CoNi3V8 [Pm-3m] was studied in PBE, where its density equals 6.151 g/cm³, its mean distance to the nearest neighbour equals 2.400 Å, its lattice constant a equals 5.577 Å and its mean distance from the V site to its 4 nearest neighbours equals 2.415 Å.

Within PBE, orthorhombic KScZr2O6 [No. 25] is found to have a density of 4.155 g/cm³, a mean distance to the nearest neighbour of 2.097 Å, a lattice constant a of 4.086 Å, a lattice constant b of 8.335 Å, a lattice constant c of 4.254 Å and a mean distance from the Sc site to its 8 nearest neighbours of 2.566 Å.

orthorhombic InGaTlSb3 [No. 44] was studied in PBEsol, where its density equals 6.289 g/cm³, its mean distance to the nearest neighbour equals 2.756 Å, its lattice constant a equals 4.532 Å, its lattice constant b equals 4.536 Å, its lattice constant c equals 19.37 Å and its mean distance from the Tl site to its 4 nearest neighbours equals 2.850 Å.

Within LDA, tetragonal ScYAl2O6 [No. 121] is found to have a density of 5.011 g/cm³, a mean distance to the nearest neighbour of 1.920 Å, a lattice constant a of 5.091 Å, a lattice constant c of 7.256 Å and a mean distance from the Y site to its 8 nearest neighbours of 2.427 Å.

Within r2SCAN, cubic Mg3Y2P4 [No. 215] is found to have a density of 2.583 g/cm³, a mean distance to the nearest neighbour of 2.654 Å, a lattice constant a of 6.221 Å and a mean distance from the P site to its 5 nearest neighbours of 2.680 Å.

Within PBE+D3(BJ), monoclinic NbPt2Se6 [No. 12] is found to have a density of 8.315 g/cm³, a mean distance to the nearest neighbour of 2.543 Å, a lattice constant a of 12.78 Å, a lattice constant b of 3.659 Å, a lattice constant c of 8.386 Å and a β of the conventional cell of 102.9 °.

Within PBEsol, cubic strontium titanate is found to have a density of 5.152 g/cm³, a mean distance to the nearest neighbour of 2.109 Å, a lattice constant a of 3.896 Å and a mean distance from the Sr site to its 12 nearest neighbours of 2.755 Å. As measured, SrTiO3 (Pm-3m) has a density of 5.13 g/cm³ (isometric, single crystal) and a = 3.9 Å (cubic).

beta-quartz germanium dioxide was studied in PBEsol, where its density equals 3.521 g/cm³, its mean distance to the nearest neighbour equals 1.738 Å, its lattice constant a equals 5.382 Å, its lattice constant c equals 5.902 Å and its shortest distance from Ge to another atom equals 1.738 Å. Experimentally, GeO2 (phase not stated) has a density of 4.25 g/cm³.